Computed values

A Si$_{Al}$ center (4-fold site) in rhombohedral RuPtAl$_{4}$ [R$\bar{3}$m] (1 of 16 replaced) was studied in GGA-PBEsol, where its substitution energy E$_{sub}$ equals 0.05 eV.